Within r²SCAN, Y5CoGa2 (space group Pbam) is found to have a states at the Fermi level of 0.50 per eV per atom.
Sr4Zn3In (space group I4/mmm) was studied in r²SCAN, where its states at the Fermi level equals 0.57 per eV per atom.
Within r²SCAN, CaCuP2 (space group Cmcm) is found to have a states at the Fermi level of 0.25 per eV per atom.
Within r²SCAN, V2Pd4Cu3 (space group C2/m) is found to have a states at the Fermi level of 0.63 per eV per atom.
Within r²SCAN, Ca4RhZn3 (space group Pmm2) is found to have a states at the Fermi level of 0.57 per eV per atom.
TiNb3C2As2 (space group P3m1) was studied in r²SCAN, where its states at the Fermi level equals 0.26 per eV per atom.
V5MoRh2 (space group Amm2) was studied in r²SCAN, where its states at the Fermi level equals 0.93 per eV per atom.
Y5AuSn3 (space group P63/mcm) was studied in r²SCAN, where its states at the Fermi level equals 0.66 per eV per atom.
Within r²SCAN, YCu4Al8Si (space group I4/mmm) is found to have a states at the Fermi level of 0.22 per eV per atom.
Au4Zn5Al (space group C2/m) was studied in r²SCAN, where its states at the Fermi level equals 0.22 per eV per atom.
Sc2MgPd4Al (space group R-3m) was studied in r²SCAN, where its states at the Fermi level equals 0.52 per eV per atom.
Within r²SCAN, NbIrZn (space group Cmcm) is found to have a states at the Fermi level of 0.46 per eV per atom.
PdTe2 (space group P-3m1) was studied in r²SCAN+rVV10, where its states at the Fermi level equals 0.47 per eV per atom.
Within r²SCAN, Ba3Ga2SnSi (space group Imm2) is found to have a states at the Fermi level of 0.33 per eV per atom.
Within r²SCAN, Sc3SnCN (space group P-3m1) is found to have a states at the Fermi level of 0.33 per eV per atom.
Within r²SCAN, CaLaAuGe (space group F-43m) is found to have a states at the Fermi level of 0.11 per eV per atom.
Ac2AuO2 (space group I4/mmm) was studied in r²SCAN, where its states at the Fermi level equals 0.34 per eV per atom.
Within r²SCAN, V2IrGa (space group Immm) is found to have a states at the Fermi level of 0.44 per eV per atom.
Within r²SCAN, RhGa2Al6 (space group P-62m) is found to have a states at the Fermi level of 0.23 per eV per atom.
Within r²SCAN, Y5SnGe2 (space group I4/mcm) is found to have a states at the Fermi level of 0.65 per eV per atom.
Within r²SCAN, Zr2RuRh (space group P4/mmm) is found to have a states at the Fermi level of 0.69 per eV per atom.
Ni8SiB2 (space group C2/m) was studied in r²SCAN, where its states at the Fermi level equals 0.56 per eV per atom.
Within r²SCAN, VFeNiGa (space group I-4m2) is found to have a states at the Fermi level of 0.64 per eV per atom.
CaRhIrAl2 (space group P4/nmm) was studied in r²SCAN, where its states at the Fermi level equals 0.34 per eV per atom.